Calculated properties

formula & case & theory & mean distance from Mg to 3 C neighbours (for the defect's Mg) [Å] \\
\hline
4H-carborundum & pair made of Mg on the Si site and P on the C site, 4H structure, net charge -1, C3v-symmetric geometry & HSE06 at r²SCAN's lattice & 2.040 \\